According to HISS, an Al vacancy near the interface of pseudomorphic Al0.5Ga0.5N on GaN(0001) (6.0 Å into the Al0.5Ga0.5N from interface 2, the N face, (000-1), of GaN against Al0.5Ga0.5N, at a site bonded to 4 N) (remark: one site in one model; a broken-symmetry spin state; the same calculation in HSE06 missed its lab check) has a U_eff (q = 0) of 0.25 eV.
At the r²SCAN level, a vacancy on the Si site near the interface of SiO₂ on the polar faces of 4H-polytype SiC, model 3 (Si-terminated (0001) 4H-SiC/SiO₂ interface 1, site 3.2 Å from it on the 4H-SiC side, bonded to 4 C) (remark: one site in one model; the defect moves or rebonds away from this site; a broken-symmetry spin state; the same calculation in HSE06 missed its lab check) shows a U_eff (q = +1) of 0.66 eV, a U_eff (q = 0) of -0.50 eV and a U_eff (q = -1) of 0.66 eV.
According to r²SCAN, an O vacancy near the interface of SiO2 on Si3N4 (model 2) (at a depth of 5.4 Å in amorphous SiO₂ from interface 1, 2-fold coordinated by Si) (remark: one site in one model; the carrier is trapped on other atoms nearby; its rebonding leaves an atom further out short of a bond; the same calculation in HSE06 missed its lab check) has a U_eff (q = +1) of -0.82 eV.
At the HISS level, an As-vacancy defect near the interface of pseudomorphically strained Al₀.₂₅Ga₀.₇₅As on GaAs(001) (distance from interface 1 into GaAs = 0.7 Å, 4 bonds to Ga) (remark: one site in one model; the defect moves or rebonds away from this site; not converged with the cell's size; the same calculation in HSE06 missed its lab check) shows a U_eff (q = -1) of 0.37 eV and a U_eff (q = -2) of -0.46 eV.
At the r²SCAN level, interstitial H near the interface of Si2N2O on Si(001) (0.4 Å into the amorphous Si2N2O from interface 2, bonded to 1 N at charge +1, bonded to 1 N at charge -1) (remark: one site in one model; the H stays a proton, with its electrons on the stack's own atoms; the same calculation in HSE06 missed its lab check) shows a U_eff (q = 0) of -0.76 eV.
According to DD-PBE0, one N atom replacing one O atom in amorphous In-Ga-Zn oxide (In:Ga:Zn atomic ratio 5:1:6) (O site originally coordinated by Ga (1.82 Å), Zn (1.85 Å) and In (2.06 Å)) (remark: a learned potential made the glass; not checked against measurements, and a related check on crystals missed; a single hole may be bound too weakly; one site in one model) has a defect correlation energy U_eff of -0.22 eV.
At the HSE06 level, Zr_Si near the o-Hf₀.₅Zr₀.₅O₂(100)/a-SiO₂ interface (at a depth of 1.1 Å in amorphous SiO₂ from interface 1, 4-fold coordinated by O) (remark: one site in one model; this method missed its lab check) shows a U_eff (q = 0) of 4.87 eV.
At the HSE06 level, substitutional N on an O site near the amorphous Al₂O₃/amorphous InGa₃Zn₂O₈ interface (at a depth of 5.2 Å in amorphous Al₂O₃ from interface 1, 4-fold coordinated by Al) (remark: one site in one model; includes a wider rearrangement of the stack; not converged with the cell's size; this method missed its lab check) shows a U_eff (q = +4) of -1.08 eV, a U_eff (q = +3) of 0.82 eV, a U_eff (q = +2) of -0.21 eV and a U_eff (q = +1) of 0.13 eV.
At the HSE06 level, an O vacancy near the interface of Al2O3 on In0.5Ga0.5As(110) (0.8 Å into the amorphous Al2O3 from interface 2, the lower (110) face of In0.5Ga0.5As against Al2O3, at a site bonded to 2 Al + 1 Ga) (remark: one site in one model; includes a wider rearrangement of the stack; not converged with the cell's size; this method missed its lab check) shows a U_eff (q = -1) of 0.42 eV.
According to HISS, interstitial hydrogen near the interface between amorphous Y₂O₃ and the underlying amorphous SiO₂ (1.3 Å deep in the amorphous SiO₂ measured from interface #1, number of bonds: 1 to O for charge +1 e, 1 to Si for charge -1 e) (remark: one site in one model; includes a wider rearrangement of the stack; not converged with the cell's size; the same calculation in HSE06 missed its lab check) has a U_eff (q = 0) of -4.76 eV.
At the HSE06 level, gallium vacancy near the heterointerface of pseudomorphic In₀.₅Ga₀.₅As grown on InP(001) (distance from interface 1 into In₀.₅Ga₀.₅As = 2.3 Å, 4 bonds to As) (remark: one site in one model; the defect moves or rebonds away from this site; not converged with the cell's size; this method missed its lab check) shows a U_eff (q = +2) of -0.71 eV, a U_eff (q = +1) of 1.21 eV, a U_eff (q = 0) of 0.06 eV, a U_eff (q = -1) of -0.54 eV and a U_eff (q = -2) of 0.37 eV.
At the TASK level, interstitial hydrogen near the interface between amorphous ZrO₂ and the underlying amorphous Al₂O₃ (4.7 Å deep in the amorphous Al₂O₃ measured from interface #2, number of bonds: 1 to O for charge +1 e, 2 to Al for charge -1 e) (remark: one site in one model; its depth differs with its charge; the same calculation in HSE06 missed its lab check) shows a U_eff (q = 0) of -3.37 eV.
According to HSE06, gallium vacancy near the heterointerface of pseudomorphic Al₀.₂₅Ga₀.₇₅N grown on GaN(0001) (GaN (000-1) N-face against Al₀.₂₅Ga₀.₇₅N, interface 2, 1.0 Å into Al₀.₂₅Ga₀.₇₅N, site bonded to 4 N) (remark: one site in one model; the defect moves or rebonds away from this site; not converged with the cell's size; this method missed its lab check) has a U_eff (q = +3) of 0.98 eV.
At the r²SCAN level, O vacancy in the vicinity of the a-Al₂O₃/a-HfO₂ interface (at a depth of 4.1 Å in amorphous Al₂O₃ from interface 1, 3-fold coordinated by Al) (remark: one site in one model; a nearby site is lower; a lower state of another sort isn't counted; not converged with the cell's size; a lower structure may be missing; the same calculation in HSE06 missed its lab check) shows a U_eff (q = +1) of -0.38 eV.
At the r²SCAN level, interstitial hydrogen near the interface between amorphous La₂O₃ and the underlying amorphous HfO₂ (distance to interface 1 = 0.7 Å, in a-La₂O₃, CN(O) = 1 at q = +1, CN(Hf) = 1 and CN(La) = 2 at q = -1) (remark: one site in one model; not converged with the cell's size; its depth differs with its charge; the same calculation in HSE06 missed its lab check) shows a U_eff (q = 0) of -3.26 eV.
At the HSE06 level, an interface-adjacent O interstitial in the Al₂O₃/GaN(0001) heterostructure (3.8 Å into the amorphous Al2O3 from interface 1, the Ga face, (0001), of GaN against Al2O3, bonded to 2 Al + 1 Ga at charge 0, bonded to 2 Al + 1 Ga at charge -2) (remark: one site in one model; includes a wider rearrangement of the stack; the defect moves or rebonds away from this site; this method missed its lab check) shows a U_eff (q = -1) of -0.75 eV.